Computed values

Ga-doped wurtzite Al0.67Sc0.33N with Ga on 16.7% of cation sites, (0001) film, equibiaxial strain +3%, one SQS realization, cell contents Al24Sc16Ga8N48 by r²SCAN+rVV10 => mean Born effective charge of N, ⊥ c -2.78 e, mean transverse (Born) effective charge Z*_T of N for displacement and polarization along c -3.04 e